DFT results

α-cristobalite SiO2(101) with 4.9 single silanols per nm², band of the bend of CH bonded to two C and Hf (mixed with the C-C stretch of CH bonded to two C and Hf; the 2nd highest in wavenumber of 5 such; 4 modes per cell) at the reacting site after the step O-H* + Hf(MeCp)2Me(OMe) → O-Hf(MeCp)2(OMe)* + CH4, 1.6 nm² cell / GGA-PBEsol (remark: not checked against measurements; another conformer than in r2SCAN+rVV10; the product may have lower forms) / infrared intensity (per cell, field normal to the surface) 35 km/mol